r2SCAN+rVV10 predicts that Cs3Ce3PuSe8 (R-3m, #166) has a free-carrier plasma frequency of 0.17 eV, an rms band velocity at the Fermi level of 0.16 ×10⁵ m/s, a figure of merit ρ0λ of 308 ×10⁻¹⁶ Ω m², an ωp,min of 0.02 eV, a maximum plasma frequency of 0.21 eV and a ρ × λ (best axis) of 208 ×10⁻¹⁶ Ω m².
r2SCAN meta-GGA predicts that Ni2RhAu (P4/mmm) has a free-carrier plasma frequency of 5.96 eV, an rms band velocity at the Fermi level of 4.83 ×10⁵ m/s, a figure of merit ρ0λ of 7.88 ×10⁻¹⁶ Ω m², an ωp,min of 5.59 eV, a maximum plasma frequency of 6.14 eV and a ρ × λ (best axis) of 6.98 ×10⁻¹⁶ Ω m².
r2SCAN meta-GGA gives Mn3TiSe6 (R3, #146) a free-carrier plasma frequency of 1.64 eV, an rms band velocity at the Fermi level of 2.51 ×10⁵ m/s, a figure of merit ρ0λ of 49.3 ×10⁻¹⁶ Ω m², an ωp,min of 1.54 eV, a maximum plasma frequency of 1.82 eV and a ρ × λ (best axis) of 41.3 ×10⁻¹⁶ Ω m².
r2SCAN meta-GGA gives KIrPtGe2 (I-4m2, #119) a free-carrier plasma frequency of 3.01 eV, an rms band velocity at the Fermi level of 6.11 ×10⁵ m/s, a figure of merit ρ0λ of 34.2 ×10⁻¹⁶ Ω m², an ωp,min of 1.69 eV, a maximum plasma frequency of 3.49 eV and a ρ × λ (best axis) of 26.5 ×10⁻¹⁶ Ω m².
r2SCAN meta-GGA predicts that Ba2AgAu (Amm2, #38) has a free-carrier plasma frequency of 3.78 eV, an rms band velocity at the Fermi level of 5.13 ×10⁵ m/s, a figure of merit ρ0λ of 18.3 ×10⁻¹⁶ Ω m², an ωp,min of 3.03 eV, a maximum plasma frequency of 4.50 eV and a ρ × λ (best axis) of 13.4 ×10⁻¹⁶ Ω m².
r2SCAN meta-GGA predicts that Sr4AgGa (P4/mmm) has a free-carrier plasma frequency of 2.87 eV, an rms band velocity at the Fermi level of 4.92 ×10⁵ m/s, a figure of merit ρ0λ of 32.1 ×10⁻¹⁶ Ω m², an ωp,min of 1.52 eV, a maximum plasma frequency of 3.35 eV and a ρ × λ (best axis) of 23.7 ×10⁻¹⁶ Ω m².
r2SCAN meta-GGA predicts that Sr2Pd6InSb (C2/m, #12) has a free-carrier plasma frequency of 2.96 eV, an rms band velocity at the Fermi level of 3.98 ×10⁵ m/s, a figure of merit ρ0λ of 24.5 ×10⁻¹⁶ Ω m², an ωp,min of 2.54 eV, a maximum plasma frequency of 3.17 eV and a ρ × λ (best axis) of 22.0 ×10⁻¹⁶ Ω m².
r2SCAN meta-GGA gives SrMnIrSi2 (I-4m2, #119) a free-carrier plasma frequency of 3.57 eV, an rms band velocity at the Fermi level of 4.90 ×10⁵ m/s, a figure of merit ρ0λ of 20.1 ×10⁻¹⁶ Ω m², an ωp,min of 3.40 eV, a maximum plasma frequency of 3.64 eV and a ρ × λ (best axis) of 18.0 ×10⁻¹⁶ Ω m².
r2SCAN meta-GGA predicts that MgCu5Zn7 (Imm2, #44) has a free-carrier plasma frequency of 5.62 eV, an rms band velocity at the Fermi level of 8.71 ×10⁵ m/s, a figure of merit ρ0λ of 14.7 ×10⁻¹⁶ Ω m², an ωp,min of 5.29 eV, a maximum plasma frequency of 5.94 eV and a ρ × λ (best axis) of 13.4 ×10⁻¹⁶ Ω m².
r2SCAN meta-GGA gives Ni8GeP2 (Immm) a free-carrier plasma frequency of 3.26 eV, an rms band velocity at the Fermi level of 2.71 ×10⁵ m/s, a figure of merit ρ0λ of 14.0 ×10⁻¹⁶ Ω m², an ωp,min of 2.74 eV, a maximum plasma frequency of 3.83 eV and a ρ × λ (best axis) of 10.9 ×10⁻¹⁶ Ω m².
r2SCAN meta-GGA predicts that Hf2MnIr (P4/mmm, #123) has a free-carrier plasma frequency of 2.66 eV, an rms band velocity at the Fermi level of 4.38 ×10⁵ m/s, a figure of merit ρ0λ of 33.8 ×10⁻¹⁶ Ω m², an ωp,min of 2.09 eV, a maximum plasma frequency of 2.91 eV and a ρ × λ (best axis) of 27.9 ×10⁻¹⁶ Ω m².
r2SCAN meta-GGA predicts that strontium digallide (SrGa2) (Imma, #74) has a free-carrier plasma frequency of 2.66 eV, an rms band velocity at the Fermi level of 6.21 ×10⁵ m/s, a figure of merit ρ0λ of 45.8 ×10⁻¹⁶ Ω m², an ωp,min of 2.27 eV, a maximum plasma frequency of 3.22 eV and a ρ × λ (best axis) of 32.5 ×10⁻¹⁶ Ω m².